Calculated properties

| formula | space group | functional | result |
|---|---|---|---|
| Ir4 Ta3 Zn1 | P4/mmm, No. 123 | r²SCAN | states at the Fermi level per eV per atom of its element (Ta 5d) 1.08; states at the Fermi level per eV per atom of its element (Ir 5d) 0.46; states at the Fermi level per eV per atom of its element (Zn 3d) 0.016 |
| Ge6 Hf1 Mn4 | Fmm2, No. 42 | r²SCAN | states at the Fermi level per eV per atom of its element (Hf 5d) 0.65; states at the Fermi level per eV per atom of its element (Mn 3d) 0.90; states at the Fermi level per eV per atom of its element (Ge 4s) 0.029; states at the Fermi level per eV per atom of its element (Ge 4p) 0.26 |
| La6NiRuIn2 | R-3 | r²SCAN | states at the Fermi level per eV per atom of its element (La 5d) 0.83; states at the Fermi level per eV per atom of its element (La 4f) 0.11; states at the Fermi level per eV per atom of its element (Ni 3d) 0.12; states at the Fermi level per eV per atom of its element (Ru 4d) 0.24; states at the Fermi level per eV per atom of its element (In 5s) 0.012; states at the Fermi level per eV per atom of its element (In 5p) 0.67 |
| Ge1 Sc2 | P4/nmm, No. 129 | r²SCAN | states at the Fermi level per eV per atom of its element (Sc 3d) 0.70; states at the Fermi level per eV per atom of its element (Ge 4s) 0.003; states at the Fermi level per eV per atom of its element (Ge 4p) 0.13 |
| N3 S3 Sc2 Zr4 | C2/c, No. 15 | r²SCAN | states at the Fermi level per eV per atom of its element (Sc 3d) 0.55; states at the Fermi level per eV per atom of its element (Zr 4d) 0.70; states at the Fermi level per eV per atom of its element (N 2p) 0.059; states at the Fermi level per eV per atom of its element (S 3p) 0.050 |
| Ag1 As2 In3 Te2 | P4̄m2, No. 115 | r²SCAN+rVV10 | states at the Fermi level per eV per atom of its element (Te 5p) 0.005 |
| ScPdPt6 | P4/mmm | r²SCAN | states at the Fermi level per eV per atom of its element (Sc 3d) 0.20; states at the Fermi level per eV per atom of its element (Pd 4d) 0.83; states at the Fermi level per eV per atom of its element (Pt 5d) 1.07 |
| Ag1 Au3 Sr2 | Cm, No. 8 | r²SCAN | states at the Fermi level per eV per atom of its element (Sr 4d) 0.32; states at the Fermi level per eV per atom of its element (Ag 4d) 0.023; states at the Fermi level per eV per atom of its element (Au 5d) 0.038 |
| Sc5ZrNi6 | Cmmm | r²SCAN | states at the Fermi level per eV per atom of its element (Sc 3d) 0.53; states at the Fermi level per eV per atom of its element (Zr 4d) 0.81; states at the Fermi level per eV per atom of its element (Ni 3d) 0.47 |
| Ra2LuPoO6 | Fm-3m | r²SCAN | states at the Fermi level per eV per atom of its element (Ra 6d) 0.002; states at the Fermi level per eV per atom of its element (Lu 5d) 0.13; states at the Fermi level per eV per atom of its element (Lu 4f) 0.063; states at the Fermi level per eV per atom of its element (Po 6p) 0.010; states at the Fermi level per eV per atom of its element (O 2p) 0.32 |
| Ga1 Hf4 N2 P1 | P6̄m2, No. 187 | r²SCAN | states at the Fermi level per eV per atom of its element (Hf 5d) 0.43; states at the Fermi level per eV per atom of its element (Ga 4s) 0.036; states at the Fermi level per eV per atom of its element (Ga 4p) 0.30; states at the Fermi level per eV per atom of its element (P 3p) 0.063; states at the Fermi level per eV per atom of its element (N 2p) 0.062 |
| Al1 Pt3 Zn2 | P3̄m1, No. 164 | r²SCAN | states at the Fermi level per eV per atom of its element (Pt 5d) 0.38; states at the Fermi level per eV per atom of its element (Zn 3d) 0.009; states at the Fermi level per eV per atom of its element (Al 3p) 0.38 |
| FeNi | P63/mmc | r²SCAN | states at the Fermi level per eV per atom of its element (Fe 3d) 0.85; states at the Fermi level per eV per atom of its element (Ni 3d) 0.74 |
| Au1 Ba2 Ga1 Rh1 | P4/nmm, No. 129 | r²SCAN | states at the Fermi level per eV per atom of its element (Ba 5d) 0.52; states at the Fermi level per eV per atom of its element (Rh 4d) 0.25; states at the Fermi level per eV per atom of its element (Au 5d) 0.019; states at the Fermi level per eV per atom of its element (Ga 4s) 0.057; states at the Fermi level per eV per atom of its element (Ga 4p) 0.34 |
| Mn3 Ru1 S6 | R3̄, No. 148 | r²SCAN | states at the Fermi level per eV per atom of its element (Mn 3d) 0.29; states at the Fermi level per eV per atom of its element (Ru 4d) 0.60; states at the Fermi level per eV per atom of its element (S 3p) 0.32 |
| O1 Y3 Zr1 | Pm3̄m, No. 221 | r²SCAN | states at the Fermi level per eV per atom of its element (Y 4d) 0.77; states at the Fermi level per eV per atom of its element (Zr 4d) 0.95; states at the Fermi level per eV per atom of its element (O 2p) 0.026 |
| Ba2 Ga1 Pt4 Sb3 | P4̄m2, No. 115 | r²SCAN | states at the Fermi level per eV per atom of its element (Ba 5d) 0.57; states at the Fermi level per eV per atom of its element (Pt 5d) 0.38; states at the Fermi level per eV per atom of its element (Ga 4s) 0.095; states at the Fermi level per eV per atom of its element (Ga 4p) 0.68; states at the Fermi level per eV per atom of its element (Sb 5s) 0.050; states at the Fermi level per eV per atom of its element (Sb 5p) 0.50 |
| Cu2 Ni1 Zn9 | P1̄, No. 2 | r²SCAN | states at the Fermi level per eV per atom of its element (Ni 3d) 0.38; states at the Fermi level per eV per atom of its element (Cu 3d) 0.055; states at the Fermi level per eV per atom of its element (Zn 3d) 0.006 |
| Ga1 Sc2 Si1 | P2₁/m, No. 11 | r²SCAN | states at the Fermi level per eV per atom of its element (Sc 3d) 0.93; states at the Fermi level per eV per atom of its element (Ga 4s) 0.009; states at the Fermi level per eV per atom of its element (Ga 4p) 0.26; states at the Fermi level per eV per atom of its element (Si 3p) 0.16 |
| Au5 Cu1 Ge1 | C2/c, No. 15 | r²SCAN | states at the Fermi level per eV per atom of its element (Cu 3d) 0.11; states at the Fermi level per eV per atom of its element (Au 5d) 0.092; states at the Fermi level per eV per atom of its element (Ge 4s) 0.11; states at the Fermi level per eV per atom of its element (Ge 4p) 0.45 |
| Ru2Ir | C2/m | r²SCAN | states at the Fermi level per eV per atom of its element (Ru 4d) 0.77; states at the Fermi level per eV per atom of its element (Ir 5d) 0.66 |
| Ge3 P1 Ru4 Y2 | P4mm, No. 99 | r²SCAN | states at the Fermi level per eV per atom of its element (Y 4d) 0.54; states at the Fermi level per eV per atom of its element (Ru 4d) 0.56; states at the Fermi level per eV per atom of its element (Ge 4s) 0.027; states at the Fermi level per eV per atom of its element (Ge 4p) 0.15; states at the Fermi level per eV per atom of its element (P 3p) 0.12 |
| Cu4 In1 Sc1 | F4̄3m, No. 216 | r²SCAN | states at the Fermi level per eV per atom of its element (Sc 3d) 0.13; states at the Fermi level per eV per atom of its element (Cu 3d) 0.019; states at the Fermi level per eV per atom of its element (In 5s) 0.001; states at the Fermi level per eV per atom of its element (In 5p) 0.13 |
| Ni2InSnO6 | R3 | r²SCAN+U | states at the Fermi level per eV per atom of its element (Ni 3d) 0.28; states at the Fermi level per eV per atom of its element (In 5s) 0.001; states at the Fermi level per eV per atom of its element (In 5p) 0.008; states at the Fermi level per eV per atom of its element (Sn 5s) 0.001; states at the Fermi level per eV per atom of its element (Sn 5p) 0.008; states at the Fermi level per eV per atom of its element (O 2p) 0.23 |
| Cu1 Ga2 Rh4 Sc1 | P4/mmm, No. 123 | r²SCAN | states at the Fermi level per eV per atom of its element (Sc 3d) 0.17; states at the Fermi level per eV per atom of its element (Rh 4d) 0.51; states at the Fermi level per eV per atom of its element (Cu 3d) 0.27; states at the Fermi level per eV per atom of its element (Ga 4s) 0.018; states at the Fermi level per eV per atom of its element (Ga 4p) 0.14 |
| B2 Ca3 Pd1 Pt6 | R3̄m, No. 166 | r²SCAN | states at the Fermi level per eV per atom of its element (Ca 3d) 0.12; states at the Fermi level per eV per atom of its element (Pd 4d) 0.13; states at the Fermi level per eV per atom of its element (Pt 5d) 0.12; states at the Fermi level per eV per atom of its element (B 2p) 0.16 |
| Ca2CuZn6 | P-3m1 | r²SCAN | states at the Fermi level per eV per atom of its element (Ca 3d) 0.62; states at the Fermi level per eV per atom of its element (Cu 3d) 0.095; states at the Fermi level per eV per atom of its element (Zn 3d) 0.007 |
| Zn4Ga4Al3 | P-1 | r²SCAN | states at the Fermi level per eV per atom of its element (Zn 3d) 0.012; states at the Fermi level per eV per atom of its element (Ga 4s) 0.11; states at the Fermi level per eV per atom of its element (Ga 4p) 0.29; states at the Fermi level per eV per atom of its element (Al 3p) 0.27 |
| In3BiTe | P21/m | r²SCAN+rVV10 | states at the Fermi level per eV per atom of its element (In 5s) 0.012; states at the Fermi level per eV per atom of its element (In 5p) 0.008; states at the Fermi level per eV per atom of its element (Bi 6s) 0.003; states at the Fermi level per eV per atom of its element (Bi 6p) 0.037; states at the Fermi level per eV per atom of its element (Te 5s) 0.001; states at the Fermi level per eV per atom of its element (Te 5p) 0.017 |
| LaNiAl | P21/c | r²SCAN | states at the Fermi level per eV per atom of its element (La 5d) 0.47; states at the Fermi level per eV per atom of its element (La 4f) 0.058; states at the Fermi level per eV per atom of its element (Ni 3d) 0.19; states at the Fermi level per eV per atom of its element (Al 3p) 0.27 |
| C5 Ti8 | R3̄m, No. 166 | r²SCAN | states at the Fermi level per eV per atom of its element (Ti 3d) 0.50; states at the Fermi level per eV per atom of its element (C 2p) 0.040 |
| TaNiP | P21/m | r²SCAN | states at the Fermi level per eV per atom of its element (Ta 5d) 0.77; states at the Fermi level per eV per atom of its element (Ni 3d) 0.50; states at the Fermi level per eV per atom of its element (P 3p) 0.11 |